Calculated properties

NiAs-type SnCu (space group P63/mmc) was studied in r²SCAN, where its unit-cell edge length a equals 4.138 Å and its c-axis lattice parameter equals 5.013 Å. Experiment gives it a = 4.198, c = 5.096 Å (NiAs type).
Br-site S in LiBr (space group P42/mnm) (site fraction 1/16) was studied in r²SCAN, where its unit-cell edge length a equals 6.964 Å, its c-axis lattice parameter equals 4.219 Å, its average distance from the impurity site to the 4 nearest atoms equals 2.484 Å and its relative change in volume per atom equals -0.987 %.
Within rVV10, Sn3PtS4Se4 (space group P3m1) is found to have a unit-cell edge length a of 3.796 Å and a c-axis lattice parameter of 22.98 Å.
Y4Ag3Zn (space group P4/mmm) was studied in r²SCAN, where its unit-cell edge length a equals 3.602 Å and its c-axis lattice parameter equals 14.49 Å.
VB2F8 (space group C2/m) was studied in r2SCAN+D3(BJ), where its unit-cell edge length a equals 9.452 Å, its cell length b equals 5.882 Å, its c-axis lattice parameter equals 4.794 Å and its interaxial angle β in the conventional cell equals 101.8 deg.
Pd substituting for Ag in CoNiAgCu (space group Pmm2) (1 in 8) was studied in r²SCAN, where its unit-cell edge length a equals 2.617 Å, its cell length b equals 4.350 Å, its c-axis lattice parameter equals 4.445 Å, its average distance from the impurity site to the 12 nearest atoms equals 2.604 Å and its relative change in volume per atom equals -0.294 %.
Within r²SCAN, Nb substituting for Hf in BaPbHf2O6 (space group Amm2) (1 in 6) is found to have a unit-cell edge length a of 8.287 Å, a cell length b of 5.848 Å, a c-axis lattice parameter of 5.915 Å, an average distance from the impurity site to the 6 nearest atoms of 2.046 Å and a relative change in volume per atom of -0.876 %.
Hf-site Zr (site 1 of 3) in Hf5Fe4Al (space group P4/mmm) (site fraction 1/20) was studied in PBEsol, where its unit-cell edge length a equals 3.119 Å, its c-axis lattice parameter equals 16.05 Å, its average distance from the impurity site to the 8 nearest atoms equals 2.701 Å and its relative change in volume per atom equals 0.151 %.